HSE06 on r2SCAN geometries gives an O atom (bonded to 2 In, 1 Ga and 1 Zn; 3.66 Å from the defect) at an O vacancy (charge +2; the missing O was bonded to 2 In and 1 Ga; nearest metals In at 2.4 Å, Ga at 2.5 Å, In at 2.6 Å, Ga at 3.2 Å and In at 3.4 Å) in low-density a-InGaZnO4 (ρ = 5.24 g/cm³) (remark: such values missed their lab check; a learned potential made the glass) a NQCC C_Q for ¹⁷O of -4.49 MHz.

HSE06 on r2SCAN geometries gives an O atom (bonded to 1 In, 1 Ga and 2 Zn; 3.38 Å from the defect) at an O vacancy (charge 0; the missing O was bonded to 2 In and 1 Ga; nearest metals Ga at 1.6 Å, In at 1.9 Å, In at 2.6 Å, Zn at 2.7 Å and Zn at 2.9 Å) in amorphous In-Ga-Zn oxide (In:Ga:Zn = 2:1:1) (remark: such values missed their lab check; a learned potential made the glass) a NQCC C_Q for ¹⁷O of -3.98 MHz.

LAK on r2SCAN geometries predicts that an O atom (bonded to 1 In, 1 Ga and 2 Zn at 1.87 to 2.25 Å) in a-In–Ga–Zn–O with cation ratio In:Ga:Zn = 2:2:1 (quenched, defect-free, sample ID 6) (remark: such values missed their lab check; a learned potential made the glass) has a NQCC C_Q for ¹⁷O of -2.50 MHz.

LAK on r2SCAN geometries gives an O atom (bonded to 2 Ga at 1.80 to 1.81 Å) in amorphous Ga-Zn-O with Ga:Zn = 1:2 (quenched, defect-free, sample ID 2) (remark: such values missed their lab check; a learned potential made the glass; the sign means little, as η is near 1) a NQCC C_Q for ¹⁷O of -4.33 MHz.

r²SCAN predicts that an O atom (of a hydroxyl; neighbours In at 2.16 Å (which has 6 O), In at 2.45 Å (6 O); H at 0.970 Å; 0.97 Å from the defect) at interstitial H (charge +1; as a hydroxyl; nearest metals In at 2.5 Å, In at 2.7 Å, Ga at 3.0 Å, In at 3.2 Å and In at 3.3 Å) in a-In–Ga–Zn–O with cation ratio In:Ga:Zn = 1:4:1 (remark: such values missed their lab check; a learned potential made the glass; the sign means little, as η is near 1) has a NQCC C_Q for ¹⁷O of 6.65 MHz and an electric field gradient asymmetry parameter of 0.91.

r²SCAN predicts that an O atom (bonded to 2 In and 1 Ga; 2.06 Å from the defect) at an O vacancy holding two H (charge +2; as one H on metal and a hydroxyl; the missing O was bonded to 3 In and 1 Ga; nearest metals In at 2.1 Å, Ga at 2.1 Å, In at 2.4 Å, In at 2.6 Å and In at 3.3 Å) in amorphous In-Ga-O with In:Ga = 2:1 (remark: such values missed their lab check; a learned potential made the glass) has a NQCC C_Q for ¹⁷O of 5.30 MHz and an electric field gradient asymmetry parameter of 0.80.

r²SCAN gives an O atom (of a hydroxyl; neighbours In at 2.11 Å (which has 6 O), In at 2.13 Å (6 O); H at 0.973 Å; 0.97 Å from the defect) at interstitial H (charge +1; as a hydroxyl; nearest metals In at 2.6 Å, In at 2.6 Å, Ga at 2.7 Å, In at 3.1 Å and Zn at 3.2 Å) in a-In–Ga–Zn–O with cation ratio In:Ga:Zn = 10:1:1 (remark: such values missed their lab check; a learned potential made the glass) a NQCC C_Q for ¹⁷O of -6.72 MHz and an electric field gradient asymmetry parameter of 0.60.

LAK on r2SCAN geometries gives an O atom (bonded to 3 Ga at 1.87 to 1.93 Å) in a-In–Ga–Zn–O with cation ratio In:Ga:Zn = 1:3:6 (quenched, defect-free, sample ID 2) (remark: such values missed their lab check; a learned potential made the glass) a NQCC C_Q for ¹⁷O of 4.92 MHz.

HSE06 on r2SCAN geometries predicts that an O atom (bonded to 2 Ga and 1 Zn; 3.18 Å from the defect) at an O vacancy (charge +2; the missing O was bonded to 1 Ga and 3 Zn; nearest metals Zn at 2.0 Å, Zn at 2.3 Å, Zn at 2.5 Å, Ga at 3.2 Å and Ga at 3.2 Å) in amorphous Ga-Zn-O with Ga:Zn = 1:1 (remark: such values missed their lab check; a learned potential made the glass; includes a lasting rearrangement of the glass) has a NQCC C_Q for ¹⁷O of 5.75 MHz.

r²SCAN predicts that an O atom (bonded to 3 In; to 4 In without the defect; 3.39 Å from the defect) at an O vacancy holding one H (charge -1; as H on metal; the missing O was bonded to 3 In and 1 Ga; nearest metals In at 2.1 Å, Ga at 2.2 Å, In at 2.5 Å, In at 2.7 Å and In at 3.7 Å) in amorphous In-Ga-O with In:Ga = 3:1 (remark: such values missed their lab check; a learned potential made the glass; it may ionize in a larger cell; metals trap two of the electrons, and in HSE06 such forms are almost never as stable as charge +1) has a NQCC C_Q for ¹⁷O of 4.66 MHz and an electric field gradient asymmetry parameter of 0.66.

LAK on r2SCAN geometries gives an O atom (bonded to 1 In and 3 Zn; 3.79 Å from the defect) at an O vacancy holding one H (charge +1; as H on metal; the missing O was bonded to 2 In and 1 Ga; nearest metals In at 2.0 Å, In at 2.4 Å, Ga at 2.4 Å, Ga at 3.2 Å and Zn at 3.5 Å) in amorphous In-Ga-Zn oxide (In:Ga:Zn = 3:1:2) (remark: such values missed their lab check; a learned potential made the glass) a NQCC C_Q for ¹⁷O of 2.94 MHz.

HSE06 on r2SCAN geometries gives an O atom (bonded to 1 Ga and 3 Zn; 3.53 Å from the defect) at interstitial H (charge -1; as a hydroxyl; nearest metals Zn at 2.2 Å, Ga at 2.3 Å, Zn at 2.5 Å, Zn at 2.6 Å and Zn at 2.7 Å) in amorphous Ga-Zn-O with Ga:Zn = 1:5 (remark: such values missed their lab check; a learned potential made the glass; metals trap two of the electrons, and in HSE06 such forms are almost never as stable as charge +1; includes a lasting rearrangement of the glass) a NQCC C_Q for ¹⁷O of -3.02 MHz.

HSE06 on r2SCAN geometries gives an O atom (bonded to 2 In and 2 Ga; 2.73 Å from the defect) at interstitial H (charge -1; as H on metal; nearest metals In at 1.8 Å, In at 2.1 Å, Ga at 2.9 Å, In at 3.0 Å and Ga at 3.4 Å) in a-In–Ga–Zn–O with cation ratio In:Ga:Zn = 2:3:1 (remark: such values missed their lab check; a learned potential made the glass; usually not the lowest form at this charge) a NQCC C_Q for ¹⁷O of -2.88 MHz.

r²SCAN gives an O atom (bonded to 2 In and 2 Zn; 3.14 Å from the defect) at an O vacancy (charge 0; the missing O was bonded to 3 In; nearest metals In at 1.8 Å, In at 1.9 Å, In at 2.5 Å, In at 3.2 Å and Zn at 3.5 Å) in a-In–Ga–Zn–O with cation ratio In:Ga:Zn = 2:1:2 (remark: such values missed their lab check; a learned potential made the glass) a NQCC C_Q for ¹⁷O of -1.96 MHz and an electric field gradient asymmetry parameter of 0.34.

HSE06 on r2SCAN geometries gives an O atom (bonded to 1 In, 1 Ga and 2 Zn; 2.62 Å from the defect) at interstitial H (charge +1; as a hydroxyl; nearest metals Ga at 2.4 Å, Zn at 2.6 Å, In at 2.6 Å, Ga at 2.7 Å and Zn at 2.9 Å) in a-In–Ga–Zn–O with cation ratio In:Ga:Zn = 1:3:2 (remark: such values missed their lab check; a learned potential made the glass) a NQCC C_Q for ¹⁷O of -2.76 MHz.

LAK on r2SCAN geometries predicts that an O atom (bonded to 2 In, 1 Ga and 1 Zn; 2.65 Å from the defect) at interstitial H (charge -1; as H on metal; nearest metals Zn at 1.5 Å, In at 2.0 Å, In at 3.3 Å, Zn at 3.6 Å and In at 3.7 Å) in a-In–Ga–Zn–O with cation ratio In:Ga:Zn = 1:1:2 (remark: such values missed their lab check; a learned potential made the glass; usually not the lowest form at this charge; includes a lasting rearrangement of the glass) has a NQCC C_Q for ¹⁷O of 3.29 MHz.

HSE06 on r2SCAN geometries gives an O atom (bonded to 3 In and 1 Ga; to 2 In and 1 Ga without the defect; 3.38 Å from the defect) at an O vacancy (charge 0; the missing O was bonded to 2 In and 1 Ga; nearest metals In at 1.6 Å, In at 1.8 Å, Ga at 2.8 Å, In at 3.2 Å and In at 3.9 Å) in a-In–Ga–Zn–O with cation ratio In:Ga:Zn = 4:1:1 (remark: such values missed their lab check; a learned potential made the glass; includes a lasting rearrangement of the glass) a NQCC C_Q for ¹⁷O of -3.80 MHz.

LAK on r2SCAN geometries predicts that an O atom (bonded to 3 In; 3.72 Å from the defect) at interstitial H (charge -1; as a hydroxyl; nearest metals In at 2.9 Å, In at 2.9 Å, In at 2.9 Å, In at 3.0 Å and In at 3.0 Å) in a-In2O3 (remark: such values missed their lab check; a learned potential made the glass; it may ionize in a larger cell; metals trap two of the electrons, and in HSE06 such forms are almost never as stable as charge +1; includes a lasting rearrangement of the glass) has a NQCC C_Q for ¹⁷O of 5.47 MHz.

r²SCAN predicts that an O atom (bonded to 4 Zn; 3.92 Å from the defect) at interstitial H (charge -1; as a hydroxyl; nearest metals Zn at 2.2 Å, Zn at 2.3 Å, Zn at 2.4 Å, Zn at 2.6 Å and In at 2.8 Å) in amorphous In-Zn-O with In:Zn = 1:3 (remark: such values missed their lab check; a learned potential made the glass; it may ionize in a larger cell; metals trap two of the electrons, and in HSE06 such forms are almost never as stable as charge +1) has a NQCC C_Q for ¹⁷O of -2.12 MHz and an electric field gradient asymmetry parameter of 0.89.

HSE06 on r2SCAN geometries gives an O atom (bonded to 1 In and 3 Zn; 3.02 Å from the defect) at an O vacancy (charge 0; the missing O was bonded to 1 In, 1 Ga and 2 Zn; nearest metals Ga at 1.5 Å, In at 2.0 Å, Zn at 2.1 Å, Zn at 2.8 Å and Zn at 2.9 Å) in a-In–Ga–Zn–O with cation ratio In:Ga:Zn = 5:1:6 (remark: such values missed their lab check; a learned potential made the glass) a NQCC C_Q for ¹⁷O of 1.53 MHz.

LAK on r2SCAN geometries gives an O atom (bonded to 2 In and 2 Zn at 2.01 to 2.27 Å) in amorphous In-Zn-O with In:Zn = 1:5 (quenched, defect-free, sample ID 1) (remark: such values missed their lab check; a learned potential made the glass) a NQCC C_Q for ¹⁷O of -2.61 MHz.

HSE06 on r2SCAN geometries gives an O atom (bonded to 2 In and 1 Ga; 2.76 Å from the defect) at interstitial H (charge +1; as a hydroxyl; nearest metals Zn at 2.2 Å, Ga at 2.5 Å, In at 2.7 Å, In at 2.7 Å and In at 2.7 Å) in a-In–Ga–Zn–O with cation ratio In:Ga:Zn = 5:1:3 (remark: such values missed their lab check; a learned potential made the glass; the structure isn't a minimum in HSE06) a NQCC C_Q for ¹⁷O of 5.70 MHz.

HSE06 on r2SCAN geometries predicts that an O atom (bonded to 1 In and 2 Zn at 1.91 to 2.09 Å) in amorphous In-Zn-O with In:Zn = 1:1 (quenched, defect-free, sample ID 2) (remark: such values missed their lab check; a learned potential made the glass) has a NQCC C_Q for ¹⁷O of 3.27 MHz.

LAK on r2SCAN geometries gives an O atom (of a hydroxyl; neighbours Zn at 2.02 Å (which has 4 O), Zn at 2.05 Å (4 O), In at 2.30 Å (6 O); H at 0.993 Å; 0.99 Å from the defect) at interstitial H (charge +1; as a hydroxyl; nearest metals Zn at 2.3 Å, Zn at 2.4 Å, In at 2.7 Å, In at 2.8 Å and Ga at 2.9 Å) in a-In–Ga–Zn–O with cation ratio In:Ga:Zn = 4:2:3 (remark: such values missed their lab check; a learned potential made the glass; the structure isn't a minimum in HSE06; includes a lasting rearrangement of the glass) a NQCC C_Q for ¹⁷O of -4.10 MHz and an electric field gradient asymmetry parameter of 0.51.